Calculated properties

A lattice As atom given an initial recoil energy in GaAs (F-43m) (bonded to 4 Ga, 144-atom cell at 0 K, kicked about 3° off [110], 33° from pointing at a bonded neighbour, on a line that passes 0.2 Å from the As atom 4.0 Å ahead) was studied in r²SCAN molecular dynamics (remark: not checked against measurements), where its displacement threshold Td for residual damage of any type equals 26.0 eV and its minimum recoil energy to create a vacancy–interstitial pair of either the recoiling atom or another atom equals 26.0 eV.